Calculated properties

According to r²SCAN, a C_Si-S_Si pair in diamond cubic Si [Fd-3m] (lowest-energy configuration for each charge state) has a relaxation volume (charge 0) of -18.6 Å³, a slope of the formation energy with tensile biaxial strain in the (001) plane (charge 0) of 142 meV/%, a slope of the formation energy with tensile strain under uniaxial stress along [110] (charge 0, minimum over orientations) of -11 meV/% and a slope of the formation energy with tensile strain under uniaxial stress along [110] (charge 0, maximum over orientations) of 145 meV/%.

At the r²SCAN level, the point defect Pd_Ga in 3C-GaP (lowest-energy configuration for each charge state) (remark: the spin is unsure; not checked against measurements) shows a relaxation volume (charge -1, Fermi level at the valence band top) of -1.2 Å³, a relaxation volume (charge -1, Fermi level at the conduction band bottom) of 1.8 Å³, a slope of the formation energy with tensile biaxial strain in the (001) plane (charge -1, Fermi level at the valence band top, minimum over orientations) of -32 meV/%, a slope of the formation energy with tensile biaxial strain in the (001) plane (charge -1, Fermi level at the valence band top, maximum over orientations) of 27 meV/%, a slope of the formation energy with tensile strain under uniaxial stress along [110] (charge -1, Fermi level at the valence band top, minimum over orientations) of -56 meV/% and a slope of the formation energy with tensile strain under uniaxial stress along [110] (charge -1, Fermi level at the valence band top, maximum over orientations) of 25 meV/%.

According to HSE, the point defect Zn_i in θ-Al2O3 [C2/m] (at the lowest point of the migration energy curve) (remark: a rival form or path lies close; not checked against measurements) has a relaxation volume (charge 0) of 17.6 Å³.

According to DD-r²SCAN, a Ca_Zr-Nb_Zr pair in baddeleyite (ZrO2) (lowest-energy configuration for each charge state) (remark: not checked against measurements) has a relaxation volume (charge -1, Fermi level at the valence band top) of 4.0 Å³, a relaxation volume (charge -1, Fermi level at the conduction band bottom) of 3.6 Å³, a slope of the formation energy with tensile biaxial strain in the (001) plane (charge -1, Fermi level at the valence band top) of -82 meV/% and a slope of the formation energy with tensile strain under uniaxial stress along [100] (charge -1, Fermi level at the valence band top) of -59 meV/%.

At the HSE level, an Al_Zn-Vac_S pair in zinc-blende ZnS (lowest-energy configuration for each charge state) (remark: the pair may not be bound; not checked against measurements) shows a relaxation volume (charge +1, Fermi level at the valence band top) of -6.5 Å³, a relaxation volume (charge +1, Fermi level at the conduction band bottom) of 3.6 Å³, a slope of the formation energy with tensile biaxial strain in the (001) plane (charge +1, Fermi level at the valence band top, minimum over orientations) of 3 meV/%, a slope of the formation energy with tensile biaxial strain in the (001) plane (charge +1, Fermi level at the valence band top, maximum over orientations) of 69 meV/%, a slope of the formation energy with tensile strain under uniaxial stress along [110] (charge +1, Fermi level at the valence band top, minimum over orientations) of -5 meV/% and a slope of the formation energy with tensile strain under uniaxial stress along [110] (charge +1, Fermi level at the valence band top, maximum over orientations) of 70 meV/%.

According to DD-r²SCAN, a Cl_O-Vac_O pair in cuprite (Cu2O) (lowest-energy configuration for each charge state) (remark: not checked against measurements) has a relaxation volume (charge 0) of -11.1 Å³.

According to HSE, Al on Zn's site next to P on Te's site in ZnTe [F-43m] (in its lowest form at each charge) (remark: not checked against measurements) has a relaxation volume (charge 0) of -19.2 Å³, a slope of the formation energy with tensile biaxial strain in the (001) plane (charge 0) of 53 meV/%, a slope of the formation energy with tensile strain under uniaxial stress along [110] (charge 0, minimum over orientations) of 24 meV/% and a slope of the formation energy with tensile strain under uniaxial stress along [110] (charge 0, maximum over orientations) of 28 meV/%.

According to r²SCAN, S_i migration in Al3Ni2 [P-3m1] (resting configuration: S on an Ni site, Ni pushed out, highest-energy saddle for in-plane (001) diffusion, S bonded to 5 Ni and 4 Al, Al atoms shifted from lattice positions) (remark: rough, from a coarse k-mesh) has a relaxation volume of 7.6 Å³.

According to HSE, a P_Ge-Sb_Ge pair in Ge-I (lowest-energy configuration for each charge state) (remark: the pair may not be bound) has a relaxation volume (charge +2, Fermi level at the valence band top) of 10.3 Å³, a relaxation volume (charge +2, Fermi level at the conduction band bottom) of 26.6 Å³, a slope of the formation energy with tensile biaxial strain in the (001) plane (charge +2, Fermi level at the valence band top) of -61 meV/% and a slope of the formation energy with tensile strain under uniaxial stress along [110] (charge +2, Fermi level at the valence band top) of -30 meV/%.

At the HSEsol level, Nb on Hf's site next to Y on Hf's site in monoclinic HfO2 [P21/c] (in its lowest form at each charge) (remark: not checked against measurements) shows a relaxation volume (charge -1, Fermi level at the valence band top) of 6.4 Å³ and a relaxation volume (charge -1, Fermi level at the conduction band bottom) of 4.6 Å³.

At the r²SCAN (VASP) level, As_Al at the ISF on the (111) plane in AlN [F-43m] (charge state 0) shows a relaxation volume (far from the fault) of 4.9 Å³.

At the HSE level, vanadium substituting for silicon next to a carbon interstitial in 4H-SiC (lowest-energy configuration for each charge state) (remark: not checked against measurements) shows a relaxation volume (charge -1, Fermi level at the valence band top) of 13.7 Å³, a relaxation volume (charge -1, Fermi level at the conduction band bottom) of 13.3 Å³, a slope of the formation energy with tensile biaxial strain in the (001) plane (charge -1, Fermi level at the valence band top) of -156 meV/% and a slope of the formation energy with tensile strain under uniaxial stress along [100] (charge -1, Fermi level at the valence band top) of -62 meV/%.

According to HSE, a Ga_Si-Na_i pair in α-quartz SiO2 [P3_221] (lowest-energy configuration for each charge state) (remark: not checked against measurements) has a relaxation volume (charge +1, Fermi level at the valence band top) of 21.1 Å³ and a relaxation volume (charge +1, Fermi level at the conduction band bottom) of 37.9 Å³.

According to DD-r²SCAN, a B_Ga-Vac_Ga pair in wurtzite GaN (lowest-energy configuration for each charge state) (remark: not checked against measurements) has a relaxation volume (charge -2, Fermi level at the valence band top) of -9.1 Å³, a relaxation volume (charge -2, Fermi level at the conduction band bottom) of -21.1 Å³, a slope of the formation energy with tensile biaxial strain in the (001) plane (charge -2, Fermi level at the valence band top) of 210 meV/%, a slope of the formation energy with tensile strain under uniaxial stress along [100] (charge -2, Fermi level at the valence band top, minimum over orientations) of 36 meV/% and a slope of the formation energy with tensile strain under uniaxial stress along [100] (charge -2, Fermi level at the valence band top, maximum over orientations) of 93 meV/%.

At the r²SCAN level, the point defect Fe_i in cubic Y2O3 (at the lowest point of the migration energy curve) (remark: not checked against measurements) shows a relaxation volume (charge +3, Fermi level at the valence band top) of 15.8 Å³ and a relaxation volume (charge +3, Fermi level at the conduction band bottom) of 28.8 Å³.

According to DD-r²SCAN, a Ga_In-Vac_In pair in cubic In2O3 (lowest-energy configuration for each charge state) (remark: not checked against measurements) has a relaxation volume (charge -1, Fermi level at the valence band top) of -8.0 Å³, a relaxation volume (charge -1, Fermi level at the conduction band bottom) of -13.7 Å³, a slope of the formation energy with tensile biaxial strain in the (001) plane (charge -1, Fermi level at the valence band top, minimum over orientations) of 38 meV/%, a slope of the formation energy with tensile biaxial strain in the (001) plane (charge -1, Fermi level at the valence band top, maximum over orientations) of 185 meV/%, a slope of the formation energy with tensile strain under uniaxial stress along [110] (charge -1, Fermi level at the valence band top, minimum over orientations) of 1 meV/% and a slope of the formation energy with tensile strain under uniaxial stress along [110] (charge -1, Fermi level at the valence band top, maximum over orientations) of 119 meV/%.

According to HSE, a B_Mg-Ga_Mg pair in rock-salt MgO (lowest-energy configuration for each charge state) (remark: not checked against measurements) has a relaxation volume (charge 0) of 14.1 Å³, a slope of the formation energy with tensile biaxial strain in the (001) plane (charge 0, minimum over orientations) of -241 meV/%, a slope of the formation energy with tensile biaxial strain in the (001) plane (charge 0, maximum over orientations) of -117 meV/%, a slope of the formation energy with tensile strain under uniaxial stress along [110] (charge 0, minimum over orientations) of -145 meV/% and a slope of the formation energy with tensile strain under uniaxial stress along [110] (charge 0, maximum over orientations) of 34 meV/%.

According to r²SCAN, Si on As's site next to interstitial H in zinc-blende GaAs [F-43m] (in its lowest form at each charge) has a relaxation volume (charge 0) of 9.0 Å³, a slope of the formation energy with tensile biaxial strain in the (001) plane (charge 0) of -47 meV/%, a slope of the formation energy with tensile strain under uniaxial stress along [110] (charge 0, minimum over orientations) of -33 meV/% and a slope of the formation energy with tensile strain under uniaxial stress along [110] (charge 0, maximum over orientations) of -13 meV/%.